Computed values

Calculations on ZrSe2 on HfSeS with HSE06 with r2SCAN's spin-orbit shift yield a calculated energy gap of HfSeS of 1.41 eV and a calculated energy gap of ZrSe2 of 1.08 eV.
With r2SCAN+rVV10, we obtain for Sr2Nb2O7(010) on an AlP(110) substrate a work of separation of 1.43 J/m², a d_min (film–substrate) of 1.88 Å and an interface dipole potential step ΔV of -1.87 eV.
Calculations on Imm2 SrSi6N8(100) on Fm-3m Li2Te(110), fit 2 with r2SCAN+rVV10 yield a work of separation of 1.39 J/m², a d_min (film–substrate) of 1.95 Å and an interface dipole potential step ΔV of -0.139 eV.
With r2SCAN+rVV10 with HSE06 band edges, we obtain for Fddd RuGa2(010) on Pnma BaBr2(001) a valence band offset Ev(RuGa2) − Ev(BaBr2) of 3.11 eV and a conduction band offset Ec(RuGa2) − Ec(BaBr2) of -1.49 eV.